Calculations on Al₄CN₂O [I4̄2m] with SevenNet-l3i5 (machine-learned potential) yield an E_f of -1.35 eV/atom.
With MACE-MPA-0 (machine-learned potential), we obtain for Co3PdPtNi3 [Fmmm] an E_f of -0.01 eV/atom.
Calculations on Nb₂W₃Mo₄ [P3̄m1] with MACE-MPA-0 (machine-learned potential) yield an E_f of -0.09 eV/atom.
Calculations on Ag2N2C2SO [Pm] with SevenNet-l3i5+D3(BJ) (machine-learned potential) yield an E_f of 0.01 eV/atom.
Measurements on HgTe (F-43m) find a formation enthalpy of -7.6 kcal/mol (298 K). With rSCAN, we obtain for HgTe [P42/mnm] (remark: doubtful: it includes the strain energy of another functional's geometry) an E_f of -0.19 eV/atom.
Calculations on Co₂Cu₄AgMg [Pmm2] with DFT-PBEsol yield an E_f of 0.20 eV/atom.
With DFT-PBEsol, we obtain for Y₃VO₆ [R3] an E_f of -3.21 eV/atom.
With HSE06+D3(BJ), we obtain for HfZr₃S₄Se₄ [P3m1] (remark: doubtful: it includes the strain energy of another functional's geometry) an E_f of -1.69 eV/atom.
Calculations on KAgCl₃ [C2/c] with vdW-DF-C09 (remark: doubtful: it relaxed to a cell whose proportions differ from the given one's by over 8%) yield an E_f of -1.24 eV/atom.
With DFT (LDA), we obtain for CrSbO4 [Cmmm] an E_f of -1.82 eV/atom.
Calculations on BaYCu₂Pb₂ [P3̄m1] with MS-B86bl yield an E_f of -0.44 eV/atom.
Calculations on In₂AlPAs₂ [P3̄m1] with BEEF-vdW yield an E_f of -0.05 eV/atom.
With DFT-PBEsol, we obtain for Mn2CoPt2Cu3 [Amm2] an E_f of -0.08 eV/atom.
With DFT-r2SCAN, we obtain for Ca2HfBiO6 [C2/m] an E_f of -2.79 eV/atom.
Calculations on Mo₄NbN₄ [I4/m] with DFT-PBEsol yield an E_f of -0.55 eV/atom.
Calculations on Na₄AuI₅ [R3̄m] with DFT-HSE06 yield an E_f of -1.13 eV/atom.
Calculations on Rb₃FeH₆ [Fm3̄m] with BLYP yield an E_f of -0.12 eV/atom.
Calculations on CdMg₇S₆Se₂ [P3m1] with SevenNet-l3i5 (machine-learned potential) yield an E_f of -1.27 eV/atom.
Calculations on Cs₂AuP [Cmcm] with SG4 yield an E_f of -0.40 eV/atom.
With DFT-PBEsol, we obtain for Sc₂TiZnN [P4/mmm] an E_f of -1.02 eV/atom.
Calculations on NaPbMnH₆ [F4̄3m] with MACE-MPA-0 (machine-learned potential) yield an E_f of 0.00 eV/atom.
With SCAN+rVV10, we obtain for BaMo2O4 [I41/amd] (remark: doubtful: it includes the strain energy of another functional's geometry) an E_f of -2.12 eV/atom.
With MACE-MPA-0 (machine-learned potential), we obtain for ScGe₃S₆H₃ [R3m] an E_f of -0.26 eV/atom.
Calculations on CaMg₅AlGa [C2/c] with DFT-HSE06 yield an E_f of -0.12 eV/atom.
Calculations on W₂Mo₄AlGa [P1] with DFT-r2SCAN yield an E_f of -0.16 eV/atom.
Calculations on Ga₄SnSb₂Te [Fmm2] with DFT-r2SCAN yield an E_f of -0.19 eV/atom.
Calculations on ScMo2AlIn3 [Cmmm] (Cmmm order with 25% unlike pairs) with PET-OMat-S (machine-learned potential) yield an E_f of -0.02 eV/atom.
Calculations on Ge₅Si₄C [Imm2] with DFT-r2SCAN yield an E_f of 0.23 eV/atom.
With optPBE-vdW, we obtain for AlNbO4 [P21212] an E_f of -3.02 eV/atom.
Calculations on CaMgAsO4F [C2/c] with DFT-HSE06 yield an E_f of -2.62 eV/atom.
Calculations on Sc₂TiN₃ [P3̄m1] with RPA@r2SCAN yield an E_f of -1.97 eV/atom.
With MACE-MPA-0 (machine-learned potential), we obtain for Bi6In2N [Fm-3m] an E_f of 0.32 eV/atom.